DFT results

Crystal & Space group & Case & Theory & Result \\
\hline
SrLaZrTaO4N2 & P21 & - & r²SCAN & bulk modulus K 179 GPa \\
Ga4Al3Ge14P7 & Pmm2 & temperature: 300, mass of: Al, mass: 69.7 & Boltzmann equation in the hybrid HSE06, with Al's mass set to 69.7 & direction-averaged lattice thermal conductivity κ$_{lat}$ at 300 K from the HSE06 phonon BTE with one element's atomic mass altered 34.89 W/m-K; phonon thermal conductivity κ$_{ph}$ in the best heat-conducting direction at 300 K from HSE06 Boltzmann transport, with the mass of one atomic species altered 42.64 W/m-K; smallest eigenvalue of κ$_{lat}$ (HSE06, phonon BTE, T = 300 K, one element's mass altered) 27.82 W/m-K; lattice thermal conductivity anisotropy ratio κ$_{max}$/κ$_{min}$ at 300 K (BTE, HSE06, one element's mass changed) 1.53; mean lattice thermal conductivity κ$_l$ at 300 K from HSE06 Boltzmann transport, with all elements monoisotopic and one assigned a different mass 37.97 W/m-K; HSE06-BTE average phonon linewidth normalized by frequency at 300 K with mass substitution on one element 0.55 % \\